Simulation summary

[PBEsol on HSE06 geometries] germanium-I, Vac_Ge center, at the measured lattice, charge -3, spin 1/2, about C1 symmetry, nucleus: Ge with 4 Ge at 2.46 to 2.52 Å, 5.63 Å from the atom with the most spin (remark: probably depends on the cell's size; sensitive to the k-mesh; the isotropic part lacks core polarization): isotropic ⁷³Ge hyperfine coupling a = -5.50 MHz, axial ⁷³Ge hyperfine coupling b (A∥ = a + 2b) = -0.88 MHz